DFT results

PBEsol run on Ag3AuZn2O8 (space group P-1) finished: theoretical band gap = 0.7 eV
HSE06 run on VMnAl2 (space group P4/mmm), -3% equibiaxial strain in (001) finished: theoretical band gap = 0.0 eV
PBEsol run on In4HgS3 (space group P2/c) finished: theoretical band gap = 0.0 eV
PBEsol run on 4H-GeC finished: theoretical band gap = 2.1 eV
r²SCAN run on SrAlO3 (space group Pm-3m) finished: theoretical band gap = 0.0 eV
PBEsol run on MgAgAs-type TiPtGe, (110) biaxial strain, ε∥ = +2.4%, ε⊥ = 0 finished: theoretical band gap = 0.7 eV
LDA run on C12H10Cl2CdN2O4 (space group P-1) finished: theoretical band gap = 2.3 eV
GW (G0W0 from r²SCAN) run on BeCu2GeS4 (space group I-4), -1% equibiaxial strain in (001) finished: theoretical band gap = 2.1 eV
HSE06+D3(BJ) run on HfSTe (space group Aem2), +6.75% [001]/[010] shear strain finished: theoretical band gap = 0.0 eV
HSE06+D3(BJ) run on Mg2Al2S2Se3 (space group P-3m1) finished: theoretical band gap = 2.4 eV
BEEF-vdW run on TbPtSb (space group F-43m) finished: theoretical band gap = 0.0 eV
PBEsol+DMFT run on Fe2CoMn3 (space group P2/m), external pressure of 8 GPa finished: theoretical band gap = 0.0 eV
HSE12s run on Sc3CoGa3Ge2 (space group P-62m), uniaxial strain ∥ [1-100]: -0.75% finished: theoretical band gap = 0.0 eV
r²SCAN run on KAcCl4 (space group R-3m) finished: theoretical band gap = 5.8 eV